Simulation summary

[PET-MAD, on structures that it relaxed and DFT didn't] La2NiC (Cmcm), (010) surface (remark: on the LaC side of (010), C next to La, H to C): E_ads(dissociated CH4, adjacent fragments, MLIP//MLIP) = -0.31 eV
[r2SCAN] Pd3As2 (Ibam): cell volume per atom = 16.7 A^3/atom